Simulation summary

With LAK on r2SCAN geometries, we obtain for an O atom (bonded to 3 Ga at 1.85 to 1.89 Å) in amorphous gallium zinc oxide with an atomic Ga:Zn ratio of 1:2 (melt-quench model no. 4, without defects) (remark: such values missed their lab check; a learned potential made the glass) a ¹⁷O quadrupolar coupling constant C_Q of 5.38 MHz.
Calculations on an O atom (bonded to 2 Ga and 2 Zn; 3.90 Å from the defect) at an O vacancy (charge +2; the missing O was bonded to 2 In and 1 Zn; nearest metals In at 2.3 Å, Zn at 2.6 Å, Zn at 2.8 Å, In at 2.9 Å and Zn at 3.2 Å) in amorphous In-Ga-Zn oxide (In:Ga:Zn = 2:1:2) with HSE06 on r2SCAN geometries (remark: such values missed their lab check; a learned potential made the glass) yield a ¹⁷O quadrupolar coupling constant C_Q of 1.70 MHz.
With LAK on r2SCAN geometries, we obtain for an O atom (bonded to 2 Ga and 2 Zn; 2.75 Å from the defect) at an O vacancy (charge +2; the missing O was bonded to 1 In and 2 Ga; nearest metals Ga at 2.2 Å, In at 2.2 Å, Ga at 2.8 Å, Zn at 3.0 Å and In at 3.1 Å) in amorphous InGaZnO_x (In/Ga/Zn molar ratio 2/3/1) (remark: such values missed their lab check; a learned potential made the glass) a ¹⁷O quadrupolar coupling constant C_Q of -2.39 MHz.
With r2SCAN with semicore states, we obtain for an O atom (bonded to 2 In and 2 Ga at 1.91 to 2.42 Å) in amorphous InGaZnO_x (In/Ga/Zn molar ratio 1/1/2) (melt-quench model no. 7, without defects) (remark: such values missed their lab check; a learned potential made the glass; the sign means little, as η is near 1) a ¹⁷O quadrupolar coupling constant C_Q of 2.97 MHz.
Calculations on an O atom (bonded to 1 In, 2 Ga and 1 Zn; 3.51 Å from the defect) at an O vacancy (charge 0; the missing O was bonded to 1 In and 2 Zn; nearest metals Zn at 1.6 Å, In at 1.6 Å, Zn at 1.9 Å, Ga at 3.4 Å and Ga at 3.6 Å) in amorphous In-Ga-Zn oxide (In:Ga:Zn = 1:2:1) with LAK on r2SCAN geometries (remark: such values missed their lab check; a learned potential made the glass) yield a ¹⁷O quadrupolar coupling constant C_Q of -2.86 MHz.
With HSE06 on r2SCAN geometries, we obtain for an O atom (bonded to 2 In and 2 Zn; 3.66 Å from the defect) at an O vacancy holding one H (charge +1; as H on metal; the missing O was bonded to 1 In and 3 Zn; nearest metals Zn at 1.7 Å, Zn at 2.2 Å, In at 2.2 Å, Zn at 2.5 Å and Zn at 3.2 Å) in amorphous indium zinc oxide with an atomic In:Zn ratio of 1:3 (remark: such values missed their lab check; a learned potential made the glass) a ¹⁷O quadrupolar coupling constant C_Q of -2.02 MHz.
With r²SCAN, we obtain for an O atom (bonded to 2 In and 2 Ga; to 1 In and 2 Ga without the defect; 3.98 Å from the defect) at an O vacancy (charge +2; the missing O was bonded to 1 In and 2 Ga; nearest metals In at 1.9 Å, Ga at 2.2 Å, Ga at 2.7 Å, Ga at 3.4 Å and Ga at 3.5 Å) in amorphous InGaZnO_x (In/Ga/Zn molar ratio 3/2/1) (remark: such values missed their lab check; a learned potential made the glass; includes a lasting rearrangement of the glass; the sign means little, as η is near 1) a ¹⁷O quadrupolar coupling constant C_Q of -3.19 MHz and an EFG asymmetry parameter η of 0.91.
Calculations on an O atom (bonded to 3 In and 1 Zn at 2.07 to 2.19 Å) in amorphous In-Ga-Zn oxide (In:Ga:Zn = 4:1:1) (defect-free, quenched sample 5) with LAK on r2SCAN geometries (remark: such values missed their lab check; a learned potential made the glass; the sign means little, as η is near 1) yield a ¹⁷O quadrupolar coupling constant C_Q of -1.76 MHz.
With HSE06 on r2SCAN geometries, we obtain for an O atom (of a hydroxyl; neighbours Ga at 1.97 Å (which has 5 O), Ga at 2.09 Å (5 O), Ga at 2.25 Å (5 O); H at 0.964 Å; 0.96 Å from the defect) at interstitial H (charge -1; as a hydroxyl; nearest metals Ga at 2.6 Å, Ga at 2.6 Å, Ga at 2.8 Å, Ga at 2.8 Å and In at 3.0 Å) in amorphous In-Ga oxide (In:Ga = 1:5) (remark: such values missed their lab check; a learned potential made the glass; the structure isn't a minimum in HSE06; metals trap two of the electrons, and in HSE06 such forms are almost never as stable as charge +1; includes a lasting rearrangement of the glass) a ¹⁷O quadrupolar coupling constant C_Q of -6.97 MHz and an EFG asymmetry parameter η of 0.51.
Calculations on an O atom (bonded to 2 Ga and 2 Zn; 3.41 Å from the defect) at an O vacancy holding one H (charge -1; as H on metal; the missing O was bonded to 2 Ga and 1 Zn; nearest metals Ga at 1.2 Å, Ga at 1.7 Å, Zn at 2.7 Å, Ga at 3.5 Å and Zn at 3.6 Å) in amorphous gallium zinc oxide with an atomic Ga:Zn ratio of 1:1 with LAK on r2SCAN geometries (remark: such values missed their lab check; a learned potential made the glass; metals trap two of the electrons) yield a ¹⁷O quadrupolar coupling constant C_Q of -2.68 MHz.
With HSE06 on r2SCAN geometries, we obtain for an O atom (bonded to 3 In and 1 Zn; 3.06 Å from the defect) at an O vacancy holding two H (charge 0; as two H on metals; the missing O was bonded to 2 In and 1 Ga; nearest metals In at 1.8 Å, Ga at 2.0 Å, In at 2.9 Å, Zn at 3.1 Å and In at 3.3 Å) in amorphous InGaZnO_x (In/Ga/Zn molar ratio 3/1/1) (remark: such values missed their lab check; a learned potential made the glass; includes a lasting rearrangement of the glass) a ¹⁷O quadrupolar coupling constant C_Q of 2.68 MHz.
With r²SCAN, we obtain for an O atom (bonded to 2 Ga and 1 Zn; 2.65 Å from the defect) at an O vacancy with one H 4.1 Å away (charge -1; as H on metal; the missing O was bonded to 2 Ga and 1 Zn; the metals nearest to the vacant site are Zn at 1.3 Å, Ga at 1.4 Å, Ga at 2.5 Å, Ga at 3.3 Å and Ga at 3.7 Å) in amorphous gallium zinc oxide with an atomic Ga:Zn ratio of 2:1 (remark: such values missed their lab check; a learned potential made the glass; metals trap two of the electrons; includes a lasting rearrangement of the glass) a ¹⁷O quadrupolar coupling constant C_Q of 5.25 MHz and an EFG asymmetry parameter η of 0.55.
Calculations on an O atom (bonded to 3 Ga; 2.60 Å from the defect) at interstitial H (charge +1; as a hydroxyl; nearest metals Ga at 2.3 Å, Ga at 2.3 Å, Ga at 2.5 Å, Ga at 3.3 Å and Ga at 3.3 Å) in amorphous gallium zinc oxide with an atomic Ga:Zn ratio of 5:1 with HSE06 on r2SCAN geometries (remark: such values missed their lab check; a learned potential made the glass) yield a ¹⁷O quadrupolar coupling constant C_Q of 6.09 MHz.
With r²SCAN, we obtain for an O atom (bonded to 1 In and 2 Ga; 2.59 Å from the defect) at an O vacancy holding one H (charge -1; as H on metal; the missing O was bonded to 1 In and 2 Ga; nearest metals In at 1.8 Å, Ga at 1.8 Å, Ga at 2.4 Å, Ga at 3.2 Å and Ga at 3.3 Å) in amorphous In-Ga-Zn oxide (In:Ga:Zn = 1:4:1) (remark: such values missed their lab check; a learned potential made the glass; metals trap two of the electrons, and in HSE06 such forms are almost never as stable as charge +1) a ¹⁷O quadrupolar coupling constant C_Q of 5.86 MHz and an EFG asymmetry parameter η of 0.08.
Calculations on an O atom (bonded to 3 Ga; 3.62 Å from the defect) at interstitial H (charge -1; as a hydroxyl; nearest metals Ga at 2.4 Å, Ga at 2.5 Å, Ga at 2.7 Å, Ga at 3.3 Å and Ga at 3.3 Å) in amorphous Ga2O3 with HSE06 on r2SCAN geometries (remark: such values missed their lab check; a learned potential made the glass; metals trap two of the electrons; includes a lasting rearrangement of the glass) yield a ¹⁷O quadrupolar coupling constant C_Q of 6.80 MHz.
With LAK on r2SCAN geometries, we obtain for an O atom (bonded to 3 In and 1 Ga at 1.93 to 2.33 Å) in amorphous indium gallium oxide with an atomic In:Ga ratio of 1:2 (melt-quench model no. 7, without defects) (remark: such values missed their lab check; a learned potential made the glass) a ¹⁷O quadrupolar coupling constant C_Q of 2.13 MHz.
Calculations on an O atom (bonded to 2 In and 2 Zn; to 3 In and 1 Zn without the defect; 3.65 Å from the defect) at interstitial H (charge -1; as a hydroxyl; nearest metals In at 2.6 Å, In at 2.7 Å, In at 2.7 Å, In at 3.0 Å and In at 3.1 Å) in amorphous indium zinc oxide with an atomic In:Zn ratio of 5:1 with HSE06 on r2SCAN geometries (remark: such values missed their lab check; a learned potential made the glass; it may ionize in a larger cell; metals trap two of the electrons, and in HSE06 such forms are almost never as stable as charge +1; includes a lasting rearrangement of the glass) yield a ¹⁷O quadrupolar coupling constant C_Q of 2.06 MHz.
With HSE06 on r2SCAN geometries, we obtain for an O atom (bonded to 1 Ga and 3 Zn; 3.53 Å from the defect) at an O vacancy (charge +2; the missing O was bonded to 1 Ga and 2 Zn; nearest metals Ga at 2.4 Å, Zn at 2.7 Å, Zn at 2.7 Å, Zn at 2.7 Å and Zn at 2.8 Å) in amorphous Ga-Zn oxide (Ga:Zn = 1:5) (remark: such values missed their lab check; a learned potential made the glass) a ¹⁷O quadrupolar coupling constant C_Q of 4.43 MHz.
Calculations on an O atom (bonded to 2 In and 1 Ga; 2.74 Å from the defect) at an O vacancy (charge +2; the missing O was bonded to 2 In and 1 Ga; nearest metals In at 2.3 Å, Ga at 2.3 Å, In at 2.4 Å, Ga at 3.2 Å and In at 3.4 Å) in amorphous indium gallium oxide with an atomic In:Ga ratio of 3:1 with LAK on r2SCAN geometries (remark: such values missed their lab check; a learned potential made the glass; includes a lasting rearrangement of the glass) yield a ¹⁷O quadrupolar coupling constant C_Q of 5.60 MHz.
With r²SCAN, we obtain for an O atom (bonded to 2 In and 2 Zn; 2.98 Å from the defect) at interstitial H (charge -1; as H on metal; nearest metals In at 1.8 Å, In at 1.9 Å, Zn at 2.9 Å, Zn at 3.0 Å and Zn at 3.2 Å) in amorphous indium zinc oxide with an atomic In:Zn ratio of 1:1 (remark: such values missed their lab check; a learned potential made the glass; usually not the lowest form at this charge) a ¹⁷O quadrupolar coupling constant C_Q of 3.50 MHz and an EFG asymmetry parameter η of 0.32.
Calculations on an O atom (bonded to 2 In and 1 Ga; 3.63 Å from the defect) at an O vacancy holding two H (charge 0; as two H on metals; the missing O was bonded to 1 In and 2 Ga; nearest metals Ga at 1.9 Å, Ga at 2.0 Å, In at 2.5 Å, In at 3.1 Å and In at 3.3 Å) in amorphous indium gallium oxide with an atomic In:Ga ratio of 2:1 with r²SCAN (remark: such values missed their lab check; a learned potential made the glass) yield a ¹⁷O quadrupolar coupling constant C_Q of 5.84 MHz and an EFG asymmetry parameter η of 0.22.
Calculations on an O atom (bonded to 3 In; 2.87 Å from the defect) at an O vacancy (charge +2; the missing O was bonded to 4 In; nearest metals In at 2.4 Å, In at 2.5 Å, In at 2.5 Å, In at 2.7 Å and Zn at 3.5 Å) in amorphous indium zinc oxide with an atomic In:Zn ratio of 2:1 with r²SCAN (remark: such values missed their lab check; a learned potential made the glass) yield a ¹⁷O quadrupolar coupling constant C_Q of 5.54 MHz and an EFG asymmetry parameter η of 0.15.
Calculations on an O atom (bonded to 2 In and 1 Ga; 2.85 Å from the defect) at interstitial H (charge -1; as a hydroxyl; nearest metals In at 2.7 Å, In at 2.8 Å, In at 2.8 Å, In at 3.0 Å and In at 3.0 Å) in amorphous InGaZnO_x (In/Ga/Zn molar ratio 10/1/1) with r²SCAN (remark: such values missed their lab check; a learned potential made the glass; metals trap two of the electrons, and in HSE06 such forms are almost never as stable as charge +1; includes a lasting rearrangement of the glass) yield a ¹⁷O quadrupolar coupling constant C_Q of 5.11 MHz and an EFG asymmetry parameter η of 0.42.
Calculations on an O atom (bonded to 2 In and 2 Zn; 3.41 Å from the defect) (the higher in coupling of 2 such) at an O vacancy (charge +2; the missing O was bonded to 1 In, 1 Ga and 2 Zn; nearest metals Zn at 2.6 Å, In at 2.6 Å, Ga at 2.7 Å, Zn at 2.8 Å and Ga at 3.2 Å) in amorphous InGaZnO_x (In/Ga/Zn molar ratio 1/1/4) with r²SCAN (remark: such values missed their lab check; a learned potential made the glass) yield a ¹⁷O quadrupolar coupling constant C_Q of 3.49 MHz and an EFG asymmetry parameter η of 0.16.